Calculated properties

| Compound | Case | Functional | Remark | Result |
|---|---|---|---|---|
| amorphous oxide of In and Ga in the atomic ratio 2:1 | In atom (bonded to 5 O; 3.56 Å from the defect) at interstitial H (charge -1; as H on metal; nearest metals In at 1.8 Å, In at 2.3 Å, Ga at 2.5 Å, In at 3.2 Å and Ga at 3.5 Å) | HSE06 on r2SCAN geometries | such values missed their lab check, which had only other elements; a learned potential made the glass; usually not the lowest form at this charge | quadrupole coupling C_Q of ¹¹⁵In 387 MHz |
| amorphous oxide of In and Zn in the atomic ratio 2:1 | In atom (bonded to 6 O; 3.63 Å from the defect) at interstitial H (charge -1; as H on metal; nearest metals Zn at 2.0 Å, In at 2.0 Å, Zn at 2.0 Å, Zn at 2.3 Å and Zn at 3.1 Å) | LAK on r2SCAN geometries | such values missed their lab check, which had only other elements; a learned potential made the glass; it may ionize in a larger cell; usually not the lowest form at this charge | quadrupole coupling C_Q of ¹¹⁵In -284 MHz |
| amorphous indium gallium zinc oxide with an atomic ratio of In:Ga:Zn = 3:2:1 | In atom (bonded to 5 O at 2.05 to 2.22 Å), defect-free, melt-quenched sample 4 | r2SCAN with semicore states | such values missed their lab check, which had only other elements; a learned potential made the glass | quadrupole coupling C_Q of ¹¹⁵In 252 MHz |
| amorphous indium gallium zinc oxide with an atomic ratio of In:Ga:Zn = 2:1:2 | In atom (bonded to 5 O; 2.25 Å from the defect) at an O vacancy (charge +2; the missing O was bonded to 3 In and 1 Zn; nearest metals Zn at 2.0 Å, In at 2.2 Å, In at 2.6 Å, Zn at 2.8 Å and In at 3.2 Å) | HSE06 on r2SCAN geometries | such values missed their lab check, which had only other elements; a learned potential made the glass | quadrupole coupling C_Q of ¹¹⁵In 227 MHz |
| amorphous oxide of In and Ga in the atomic ratio 1:5 | In atom (bonded to 6 O; 3.48 Å from the defect) at interstitial H (charge +1; as a hydroxyl; nearest metals Ga at 2.4 Å, Ga at 2.5 Å, Ga at 2.7 Å, Ga at 2.7 Å and In at 3.5 Å) | LAK on r2SCAN geometries | such values missed their lab check, which had only other elements; a learned potential made the glass; includes a lasting rearrangement of the glass | quadrupole coupling C_Q of ¹¹⁵In -174 MHz |
| amorphous indium gallium zinc oxide with an atomic ratio of In:Ga:Zn = 10:1:1 | In atom (bonded to 6 O; 3.50 Å from the defect) at an O vacancy (charge +2; the missing O was bonded to 4 In; nearest metals In at 2.2 Å, In at 2.4 Å, In at 2.7 Å, In at 2.8 Å and In at 3.5 Å) | HSE06 on r2SCAN geometries | such values missed their lab check, which had only other elements; a learned potential made the glass | quadrupole coupling C_Q of ¹¹⁵In 195 MHz |
| amorphous indium gallium zinc oxide with an atomic ratio of In:Ga:Zn = 3:1:1 | In atom (bonded to 5 O; 3.32 Å from the defect) at interstitial H (charge +1; as a hydroxyl; nearest metals In at 2.6 Å, Ga at 2.7 Å, In at 2.7 Å, In at 2.9 Å and In at 3.0 Å) | LAK on r2SCAN geometries | such values missed their lab check, which had only other elements; a learned potential made the glass | quadrupole coupling C_Q of ¹¹⁵In 162 MHz |
| amorphous In-Ga oxide (In:Ga = 1:1) | In atom (bonded to 6 O; 2.87 Å from the defect) at interstitial H (charge +1; as a hydroxyl; nearest metals Ga at 2.3 Å, Ga at 2.4 Å, Ga at 2.7 Å, Ga at 2.8 Å and In at 2.9 Å) | DFT-r2SCAN | such values missed their lab check, which had only other elements; a learned potential made the glass | quadrupole coupling C_Q of ¹¹⁵In 154 MHz; field-gradient asymmetry η 0.40 |
| amorphous In-Ga-Zn oxide (In:Ga:Zn = 1:3:6) | In atom (bonded to 5 O; 3.81 Å from the defect) at an O vacancy with one H 4.2 Å away (charge -1; as H on metal; the missing O was bonded to 1 Ga and 3 Zn; the metals nearest to the vacant site are Zn at 1.4 Å, Zn at 1.4 Å, Zn at 1.6 Å, Zn at 3.4 Å and Zn at 3.4 Å) | LAK on r2SCAN geometries | such values missed their lab check, which had only other elements; a learned potential made the glass; metals trap two of the electrons, and in HSE06 such forms are almost never as stable as charge +1 | quadrupole coupling C_Q of ¹¹⁵In 214 MHz |
| amorphous indium gallium zinc oxide with an atomic ratio of In:Ga:Zn = 2:1:3 | In atom (bonded to 6 O at 2.14 to 2.27 Å), defect-free, melt-quenched sample 4 | LAK on r2SCAN geometries | such values missed their lab check, which had only other elements; a learned potential made the glass | quadrupole coupling C_Q of ¹¹⁵In -102 MHz |
| amorphous oxide of In and Ga in the atomic ratio 3:1 | In atom (bonded to 5 O and 1 H; to 6 O without the defect; 2.28 Å from the defect) at interstitial H (charge -1; as H on metal; nearest metals Ga at 1.6 Å, In at 2.3 Å, In at 3.0 Å, Ga at 3.4 Å and In at 3.5 Å) | HSE06 on r2SCAN geometries | such values missed their lab check, which had only other elements; a learned potential made the glass; usually not the lowest form at this charge; includes a lasting rearrangement of the glass | quadrupole coupling C_Q of ¹¹⁵In 257 MHz |
| amorphous oxide of In and Zn in the atomic ratio 5:1 | In atom (bonded to 6 O; 3.72 Å from the defect) at an O vacancy (charge +2; the missing O was bonded to 3 In; nearest metals In at 2.3 Å, In at 2.5 Å, In at 2.8 Å, In at 3.2 Å and In at 3.2 Å) | DFT-r2SCAN | such values missed their lab check, which had only other elements; a learned potential made the glass | quadrupole coupling C_Q of ¹¹⁵In -153 MHz; field-gradient asymmetry η 0.64 |
| amorphous indium gallium zinc oxide with an atomic ratio of In:Ga:Zn = 2:3:1 | In atom (bonded to 6 O at 2.09 to 2.30 Å), defect-free, melt-quenched sample 8 | r2SCAN with semicore states | such values missed their lab check, which had only other elements; a learned potential made the glass | quadrupole coupling C_Q of ¹¹⁵In -290 MHz |
| non-crystalline In2O3 | In atom (bonded to 6 O at 2.13 to 2.45 Å), defect-free, melt-quenched sample 7 | r2SCAN with semicore states | such values missed their lab check, which had only other elements; a learned potential made the glass | quadrupole coupling C_Q of ¹¹⁵In -179 MHz |
| amorphous oxide of In and Ga in the atomic ratio 1:2 | In atom (bonded to 5 O at 2.09 to 2.24 Å), defect-free, melt-quenched sample 5 | LAK on r2SCAN geometries | such values missed their lab check, which had only other elements; a learned potential made the glass | quadrupole coupling C_Q of ¹¹⁵In 321 MHz |
| amorphous indium gallium zinc oxide with an atomic ratio of In:Ga:Zn = 4:1:1 | In atom (bonded to 5 O; 3.12 Å from the defect) at interstitial H (charge +1; as a hydroxyl; nearest metals Zn at 2.4 Å, Ga at 2.5 Å, In at 2.6 Å, In at 2.8 Å and In at 2.9 Å) | LAK on r2SCAN geometries | such values missed their lab check, which had only other elements; a learned potential made the glass | quadrupole coupling C_Q of ¹¹⁵In 104 MHz |
| amorphous In-Ga-Zn oxide (In:Ga:Zn = 3:1:2) | In atom (bonded to 6 O; 3.20 Å from the defect) at an O vacancy holding one H (charge -1; as H on metal; the missing O was bonded to 1 In, 1 Ga and 2 Zn; nearest metals Ga at 2.0 Å, Zn at 2.1 Å, Zn at 2.1 Å, In at 2.5 Å and Ga at 3.3 Å) | LAK on r2SCAN geometries | such values missed their lab check, which had only other elements; a learned potential made the glass; it may ionize in a larger cell; metals trap two of the electrons, and in HSE06 such forms are almost never as stable as charge +1 | quadrupole coupling C_Q of ¹¹⁵In 286 MHz |